Crystal  Functional  Remark  log10(kf/s⁻¹) at 200 °C  log10(kf/s⁻¹) at 300 °C  log10(kf/s⁻¹) at 400 °C  log10 of the site-normalized backward rate constant in s⁻¹ at unit coverages, 300 °C  log10 of the reaction probability per incident gas molecule at 300 °C
the reaction SiCl2F2* → SiCl2F* + F* on Ni-terminated δ-Ni2Si(100) (axes b < a < c)  harmonic transition-state theory on optB88-vdW//rev-vdW-DF2  the same calculation in rev-vdW-DF2 missed its lab check on barriers; the path may rise further; only an estimate, as no saddle converged; further bonds break past the saddle  10.5  10.8  11.0  8.0  -0.1